First-principles data

Rb₂Hg₂Te₂Se (space group C2/m) was studied in r2SCAN+rVV10, where its mean Bader charge (Rb) equals 0.80 e, its mean Bader charge (Hg) equals 0.22 e, its mean Bader charge (Te) equals -0.56 e and its mean Bader charge (Se) equals -0.93 e.

Within r2SCAN meta-GGA, Hf₂Rh (space group I4/mmm) is found to have a permittivity at 633 nm (ε1) of 7.6 and a permittivity at 633 nm (ε2) of 22.

Mn₂Pd₃Ag (space group P4/mmm) was studied in r2SCAN meta-GGA, where its resistivity times mean free path along worst axis equals 36.9 ×10⁻¹⁶ Ω m².

Within r2SCAN+rVV10, SrYInBr₆ (space group P3̄1c) is found to have a hole mass (in the ab plane) of 0.78 m_e and a hole mass (along c) of 0.79 m_e.

CuPSe₄ (space group C2/c) was studied in r2SCAN + SOC, where its valence spin splitting equals 0.00 meV, its valence spin splitting coefficient α equals 0.00 eV Å, its conduction spin splitting equals 0.00 meV and its conduction spin splitting coefficient α equals 0.00 eV Å.

Within r2SCAN+rVV10, Cs₂Na₃TlI₆ (space group C2/m) is found to have a nearest neighbours (Na–I) of 3.19 Å, a nearest neighbours (Tl–I) of 3.56 Å and a nearest neighbours (Cs–I) of 3.68 Å.

CuAg4Ga7 (space group P-3m1) was studied in r2SCAN meta-GGA, where its states at the Fermi level per eV per atom of its element (Cu 3d) equals 0.12, its states at the Fermi level per eV per atom of its element (Ag 4d) equals 0.053, its states at the Fermi level per eV per atom of its element (Ga 4s) equals 0.086 and its states at the Fermi level per eV per atom of its element (Ga 4p) equals 0.27.

NiRh₂Sn₄ (space group C2/m) was studied in r2SCAN meta-GGA, where its unscreened plasma energy of free electrons equals 4.23 eV, its least unscreened plasma energy over polarisations equals 3.26 eV, its lowest plasmon equals 15.52 eV, its plasmonic quality −ε1/ε2 at 633 nm equals 0.03, its sunlight absorbed by an opaque piece equals 41 % and its daylight through a 10 nm film equals 25 %.

In₅As₃Se₃ (space group Pmm2) was studied in r2SCAN+rVV10, where its distance to the next valence band equals 0.25 eV.

Within r2SCAN meta-GGA, SrAlB3O6F2 (space group P21/c) is found to have an electrons per atom (filled shells, Al 3p) of 0.6, a band centre from the valence band top (filled shells, Al 3p) of -3.92 eV, an electrons per atom (filled shells, B 2p) of 1.1, a band centre from the valence band top (filled shells, B 2p) of -4.42 eV, an electrons per atom (filled shells, O 2p) of 5.0 and a band centre from the valence band top (filled shells, O 2p) of -2.65 eV.

Ti5MnSb2 (space group I4/mcm) was studied in r2SCAN meta-GGA, where its formation energy equals -0.45 eV/atom.

Sc₂HfZn₃ (space group P3̄m1) was studied in r2SCAN meta-GGA, where its plasma frequency equals 3.12 eV, its rms Fermi velocity equals 3.14 ×10⁵ m/s, its resistivity times mean free path equals 18.0 ×10⁻¹⁶ Ω m², its lowest plasma frequency equals 3.01 eV, its highest plasma frequency equals 3.33 eV and its resistivity times mean free path along best axis equals 16.0 ×10⁻¹⁶ Ω m².